InNi3 (P63/mmc, #194), Ta-on-In substitution, 1 in every 6 substituted / PBEsol / substitution energy -1.33 eV
LaAu2Ag2 (I4/mmm), (100) surface, 10.0 Å film / r²SCAN / surface energy 1.08 J/m2